DFT results

[DFT (r2SCAN)] HgMg3Te4 [P-43m, #215], at 4 GPa: frequency of the lowest Γ-point optical mode (negative values denote imaginary frequencies) = 18.38 cm⁻¹
[DFT (r2SCAN)] C54 Al2Ru, +0.75% uniaxial strain along [010]: frequency of the lowest Γ-point optical mode (negative values denote imaginary frequencies) = 133.1 cm⁻¹
[HSE06+D3] MgSnO2 [I4mm], +0.5% biaxial strain in the (100) plane: frequency of the lowest Γ-point optical mode (negative values denote imaginary frequencies) = 220.3 cm⁻¹
[DFT (PBEsol)] GaZn2Sc3 [P-3m1, #164], -0.8% biaxial strain in the (0001) plane: frequency of the lowest Γ-point optical mode (negative values denote imaginary frequencies) = 100.9 cm⁻¹
[rVV10] 1T-palladium disulfide: frequency of the lowest Γ-point optical mode (negative values denote imaginary frequencies) = 225.0 cm⁻¹
[hybrid DFT (HSE06)] Hg2Zr3Hf [P4mm, #99], on the lattice of HfZr3Pt2: frequency of the lowest Γ-point optical mode (negative values denote imaginary frequencies) = 81.94 cm⁻¹
[HSE03] Pd3Cu [Pmmm]: frequency of the lowest Γ-point optical mode (negative values denote imaginary frequencies) = 94.45 cm⁻¹
[DFT (PBEsol)] LaAgPdIn [R3m]: frequency of the lowest Γ-point optical mode (negative values denote imaginary frequencies) = 47.11 cm⁻¹, phonon-limited in-plane resistivity ρab at 300 K = 54.24 μΩ cm, phonon-limited resistivity along the c axis at 300 K = 193.7 μΩ cm, electron-phonon mass enhancement parameter λ = 1.606, electron mean free path at 300 K = 2.160 nm
[DFT (r2SCAN)] defect stannite ZnIn2Se4 [I-42m]: frequency of the lowest Γ-point optical mode (negative values denote imaginary frequencies) = 65.34 cm⁻¹, Tr(κL)/3 at 300 K = 5.578 W/(m K), lattice contribution to the thermal conductivity normal to the c axis at 300 K = 5.546 W/(m K), c-axis component of the lattice thermal conductivity tensor at 300 K = 5.640 W/(m K), mean κ_lat of the monoisotopic crystal at T = 300 K = 5.677 W/(m K)
[vdW-DF-cx] K4TeSe [P4/mmm, #123]: frequency of the lowest Γ-point optical mode (negative values denote imaginary frequencies) = 65.23 cm⁻¹
[hybrid DFT (HSE06)] SnIr3Ti3Li3Si2 [Imm2, #44], +2.25% biaxial strain in the (100) plane, other dimensions held: frequency of the lowest Γ-point optical mode (negative values denote imaginary frequencies) = 99.29 cm⁻¹
[SevenNet-0 (machine-learned potential)] L21 AlFeCo2, +0.75% uniaxial strain along [111]: frequency of the lowest Γ-point optical mode (negative values denote imaginary frequencies) = 178.0 cm⁻¹